Simulation summary

Na2YBiTe3Se in Pm, no. 6
functional: r²SCAN
volume: 31 Å³/atom